SevenNet-0+D3(BJ) (machine-learned potential) gives YSc2AlN4 (#119) (+1.5% uniaxial strain along [100]) an E_strain of 2.138 meV atom⁻¹ and a stress along the uniaxial loading direction (positive for tension) of 3.881 GPa.
DFT (PBEsol) predicts that HgCd7S6Te2 (#156) (+2% biaxial strain in the (0001) plane) has an E_strain of 5.388 meV atom⁻¹ and a mean in-plane stress σ∥ (positive = tensile) of 1.714 GPa.